| Crystal | Space group | System | Theory | Remark | Result |
|---|---|---|---|---|---|
| hydroxylated (-111) face of monoclinic-phase ZrO2 bearing 4.5 bridging OH groups per square nanometer | - | surface Zr atom (bonded to 6 O and H; 1.6 Å below the adsorbate-free surface's top heavy atom) beside intact adsorbed SiHMe3, coverage 0.75 × 10¹⁴ cm⁻² | r2SCAN ΔSCF on r2SCAN+rVV10 geometries | its lab check passed, but had no case like this; less sure for a transition metal in a compound | ΔEB(Zr 3d5/2) relative to the substrate line -0.27 eV; initial-state component of the Zr 3d5/2 binding energy shift with respect to the substrate line -0.35 eV; Zr 3d5/2 core-level shift from the substrate line (final-state part only) 0.08 eV |
| the aqueous cleavage of the Si-C bond of Si(OH)3-CH2F (a cluster model of a low-k film, as made or after a plasma) by acid hydrolysis with H3O⁺ | - | 3 further explicit waters, etchant at 1 mol/L, associative path | DLPNO-CCSD(T)/CBS//B3LYP-D4 plus ωB97M-V/SMD solvation | this method missed its lab check; probably too high, as the hydronium must stay beside the bond | ΔG of the reactant complex vs. separated reactants (25 °C) 32.2 kJ mol⁻¹; ΔG of TS1 for Si-O bond formation at 25 °C with respect to the separate reactants 65.2 kJ mol⁻¹; Gibbs energy of the addition intermediate at 25 °C measured from the isolated reactants 55.5 kJ mol⁻¹; Gibbs free energy change from the separate reactants to transition state 2 (Si–C bond rupture with 2 H transfers) at 25 °C 201.2 kJ mol⁻¹; relative Gibbs energy of the post-reaction complex (25 °C, separated reactants as zero) -70.5 kJ mol⁻¹ |
| Ga-Sb bond oxidation in an aqueous medium with Br2 as the oxidizing agent (GaSb represented by a GaCl2(H2O)-SbH2 cluster) | - | 3 more waters included explicitly, 1 mol dm⁻³ etchant, oxidation proceeds stepwise | PBE0-D3(BJ)/SMD//B3LYP-D4 | this method missed its lab check; a deeper minimum may come first, from which it would be higher; rough, as its top isn't a saddle; the metal has fewer neighbors than in many solids, so may react far more easily than its film; the metal may hold too few waters; ωB97M-V's barriers on metals are below measured ones | ΔG‡ at 25 °C (maximum rise in G from the reactants or any prior minimum) 13.9 kJ mol⁻¹; log10 of the Eyring rate constant per bond (s⁻¹) at 25 °C and 1 M etchant 10.4 |
| reaction Ir(C2H4)2(acac)* → Ir(CH3C(O)CC(CH3)O)(C2H4)2* + H* on Ir(211) precovered with 7.7 NH per nm² | - | 1.82 nm² cell, acac: acetylacetonate | optB88-vdW//rev-vdW-DF2 | the same calculation in rev-vdW-DF2 missed its lab check on clean surfaces' barriers; the barrier may be far too high, as the path may not begin at the reactant's lowest pose | forward activation barrier from the adsorbed reactant 2.07 eV; Ea,app (from the gas-phase reactant) 0.39 eV |
| pristine W(110) | - | surface W atom (bonded to H and 10 W, and to C of the adsorbate; level with the adsorbate-free surface's top heavy atom) beside intact adsorbed (benzene)(1,3-cyclohexadiene)ruthenium, coverage 0.88 × 10¹⁴ cm⁻² | PBEsol ΔSCF on r2SCAN+rVV10 geometries | its lab check passed, but had no case like this; partly dissociated, with a bond stretched by over 18% | W 4f7/2 core-level binding energy relative to EF (calibrated against one experimental peak) 31.12 eV; ΔEB(W 4f7/2) relative to the substrate line -0.27 eV |
| reaction Ni(acac)2* → Ni(CH3C(O)CHC(CH2)O)(acac)* + H* on Ni/Si-terminated NiSi(111) precovered with 1.3 acac per nm² | - | 1.54 nm² cell, acac: acetylacetonate | RPBE//rev-vdW-DF2 | - | Ea,app (from the gas-phase reactant) 2.21 eV |
| Li-doped ZnSe (F-43m, 6.25% of Zn sites substituted, 1.4×10²¹ cm⁻³) | - | without spin-orbit coupling, periodic arrangement of neutral dopant atoms, undoped bulk r2SCAN cell dimensions | TASK on r2SCAN geometries | not checked against measurements | scattering potential of the dopant for valence band holes (product of cell volume and r.m.s. matrix element, wave vector change 0.78 Å⁻¹, 0.21 eV from the band edge) 30 eV Å³ |
| uncharged aqueous species [VO(C6H4O2)(H2O)3] | - | distorted octahedral, doublet, ligand bound by 2 phenolic O; ligand, in any protonation state: catecholate | B3LYP-D4/C-PCM with no outer waters | - | O-H bond distance (most positive H) 0.972 Å; vibrational ZPE 431.7 kJ mol⁻¹; CN(V) 6 |
| zinc-blende GaAs | F-43m | Pt on Ga's site, charge +1, spin 1, about Cs symmetry, nucleus: As with 4 Ga at 2.45 to 2.46 Å, 6.2 Å from the atom with the most spin, mean of 2 alike, the higher in isotropic coupling's size of 2 such | DD-PBE0 on HSE06 geometries | the ground state is unsure; sensitive to the k-mesh | eQV_zz/h at the ⁷⁵As nucleus 13.9 MHz; site spin magnetisation (Voronoi-cell integration) 0.026 electrons |
| otherwise clean Si(001)-(2×1) | - | reaction I* + H* → HI(g) (recombinative desorption) at neighbouring atoms of two dimers in one row (Si-I and Ge-H), simulation cell of area 2.36 nm² | HSE06-D3(BJ)//r2SCAN+rVV10 | its k-points omit Γ, so the gap may be too wide | calculated thin-slab band gap including surface states before the reaction 0.94 eV; E_HOMO (slab, vs. vacuum, before reaction) -5.44 eV; slab LUMO energy relative to vacuum before the reaction step -4.50 eV |
| a free-standing (100) film of 8 cation layers cut from polar orthorhombic (Pmn21) HfO2 | - | indexed on a 3.4 × 5.1 × 3.8 Å cell, with 2 H2O taken up on each face per 39 Å² cell | r2SCAN+rVV10 | not checked against measurements | interlayer relaxation between cation layers 1 and 2 relative to the bulk (numbered from the surface, averaged over both faces) -4.8 %; interlayer relaxation between cation layers 2 and 3 relative to the bulk (numbered from the surface, averaged over both faces) 2.0 %; interlayer relaxation between cation layers 3 and 4 relative to the bulk (numbered from the surface, averaged over both faces) -1.3 %; interlayer relaxation between cation layers 4 and 5 relative to the bulk (numbered from the surface, averaged over both faces) 1.3 % |
| a-In–Ga–Zn–O with cation ratio In:Ga:Zn = 1:2:1 | - | O atom (bonded to 1 In, 2 Ga and 1 Zn; 2.79 Å from the defect) at an O vacancy holding one H (charge +1; as H on metal; the missing O was bonded to 1 In and 2 Ga; nearest metals Ga at 1.8 Å, In at 2.3 Å, Zn at 2.8 Å, Zn at 2.8 Å and Zn at 3.1 Å) | r2SCAN meta-GGA | not checked against measurements; a learned potential made the glass; without the cell's charged background, about 0.2 eV higher per unit of positive charge; with the core hole its sign may differ | initial-state O 1s core-level binding energy shift relative to the O average in the defect-free film 0.63 eV; initial-state ΔBE(O 1s) vs. the same atom without the defect -0.07 eV |